Calculated properties

When RbAgPaTe3 (P21/m) is calculated with r²SCAN+rVV10, the formation energy is -0.96 eV/atom.
When ordered Rb0.5Li0.5CoBr4 (P-1) is calculated with hybrid DFT (HSE06), the sizes of the largest moments within atomic spheres (Co) is 2.86 μB and the sizes of the largest moments within atomic spheres (Br) is 0.17 μB.